hydroxylated (111)-oriented slab of bixbyite In2O3 with 3.4 bridged OH groups per nm², surface In atom (bonded to 6 O; 1.7 Å below the adsorbate-free surface's top heavy atom) beside reacted HCl (split into Cl (on In) and H (on O)), coverage 0.56 per nm² / r2SCAN ΔSCF on r2SCAN+rVV10 geometries (remark: its lab check passed, but had no case like this; its calibration, in a metal, may not carry over; other products may be lower) / In 3d5/2 core-level binding energy (CLBE, from the surface's pre-adsorption vacuum level, aligned to one measured peak) 448.64 eV